{"formula": "Ta3Hf", "sg": "Fm-3m, no. 225", "xc": "r2SCAN+rVV10", "bulk modulus [GPa]": 175}
{"formula": "TiHf2O6", "sg": "Pbca, no. 61", "xc": "DFT (r2SCAN)", "bulk modulus [GPa]": 202}
{"formula": "W4VMnSe12", "sg": "P1, no. 1", "xc": "r2SCAN+rVV10", "bulk modulus [GPa]": 43}
{"formula": "BiLiTeO6", "sg": "P4_2nm, no. 102", "xc": "r2SCAN+rVV10", "bulk modulus [GPa]": 130}
{"formula": "SnZrTe", "sg": "P4/nmm, no. 129", "xc": "DFT (r2SCAN)", "bulk modulus [GPa]": 88}
{"formula": "Ta5Y6C11", "sg": "R-3m, no. 166", "xc": "DFT (r2SCAN)", "bulk modulus [GPa]": 209}
{"formula": "HfLu2CaSe6", "sg": "C2, no. 5", "xc": "DFT (r2SCAN)", "bulk modulus [GPa]": 47}
{"formula": "IrZr24O47", "sg": "P1, no. 1", "xc": "DFT (r2SCAN)", "bulk modulus [GPa]": 190}